TaIr2Al (P4/mmm) by MACE-MPA-0 (machine-learned potential) -> C44 125.9 GPa, νH 0.301, aggregate compressional wave velocity VP 5.154 km s⁻¹, shear sound speed (polycrystalline) 2.747 km s⁻¹, Debye temperature from elastic constants 371.4 K
tetragonal intermetallic Ti3Ru2Al (P4/mmm, No. 123) by PET-OMat-S (machine-learned potential) -> C44 82.20 GPa, νH 0.313, aggregate compressional wave velocity VP 6.124 km s⁻¹, shear sound speed (polycrystalline) 3.194 km s⁻¹, Debye temperature from elastic constants 430.7 K